{"compound": "monoclinic ZrO2", "space_group": "P21/c", "system": "Al on Zr's site next to Ga on Zr's site, charge -2", "method": "DFT-r2SCAN", "Bader charge on a single Zr atom at 3.0 Å from the defect centre [e]": 2.66, "Bader charge on a single O atom at 3.0 Å from the defect centre [e]": -1.42, "Bader charge on a single O atom at 3.4 Å from the defect centre [e]": -1.30, "mean Bader charge on 2 O atoms at 3.8 Å from the defect centre [e]": -1.42, "Bader charge on a single O atom at 3.9 Å from the defect centre [e]": -1.31, "Bader charge on a single Zr atom at 3.9 Å from the defect centre [e]": 2.65}